Calculated properties

Within r2SCAN, Ag6AsPO8 (space group R3) is found to have a reflectance at 589 nm of 14.22 %, a refractive index at a wavelength of 589 nm of 2.198, a 589 nm extinction coefficient of 0.147, a refractive index at a wavelength of 193 nm of 1.949 and a 193 nm extinction coefficient of 0.973.
BaO6OsRhSr (space group R3) was studied in PBEsol, where its reflectance at 589 nm equals 44.56 %, its refractive index at a wavelength of 589 nm equals 1.136, its 589 nm extinction coefficient equals 1.906, its refractive index at a wavelength of 193 nm equals 1.796 and its 193 nm extinction coefficient equals 1.068.